DFT results

Ru4Ni5 (I4/mmm) by SevenNet-l3i5 (machine-learned potential) → E_form 0.16 eV per atom
hexagonal Mn₃Ga by MACE-MPA-0 (machine-learned potential) → E_form -0.07 eV per atom
monoclinic CoPd₂ (C2/m), spins ferromagnetic by AM05 (remark: doubtful: it includes the strain energy of another functional's geometry) → E_form 0.05 eV per atom
monoclinic Sn₄HfZr₃S₁₂ (Pm) by DFT-r2SCAN → E_form -1.30 eV per atom
tetragonal Ni₅GaP (P4/mmm) by AM05 → E_form -0.48 eV per atom
orthorhombic TiNb₃C₄ (Pmm2) by vdW-DF3-opt1 → E_form -0.34 eV per atom
tetragonal Sc₂NbAs₃ (I4/mmm) by DFT (LDA) (remark: doubtful: it includes the strain energy of another functional's geometry) → E_form -1.09 eV per atom
monoclinic NaBiZr₂O₆ (C2/m) by MACE-MPA-0 (machine-learned potential) → E_form -2.61 eV per atom
AgCrRh2 (P4/mmm) by RPA@PBEsol (remark: doubtful: it includes the strain energy of another functional's geometry) → E_form 0.02 eV per atom
cubic VGa₄ (Im3̄m) by DFT-PBEsol → E_form -0.08 eV per atom
Hg2CdSTe2 (I-4m2) by DFT-r2SCAN → E_form -0.32 eV per atom
hexagonal SrAu₃Al₂ (P6/mmm) by MS-PBEl → E_form -0.68 eV per atom